* Na₂PbHgCl₆ [R3], uniaxial [1-100] strain of -0.75%: HSE06 calculated VBM–CBM gap 3.4 eV
* ScHfZn4 [P4/mmm]: HSE06 calculated VBM–CBM gap 0.0 eV